First-principles data

Compound; Symmetry; Case; Method; Typical spacing from one cobalt atom to the closest other cobalt atom [angstrom]; Typical separation of Co from its nearest Si neighbour [angstrom]; Typical spacing from one silicon atom to the closest other silicon atom [angstrom]
CoSi2; Fm-3m; random substitution of cobalt by silicon, c = 2.9/100 per lattice site, or 9% relative to Co sites only; GGA-PBEsol; 3.76; 2.25; 2.60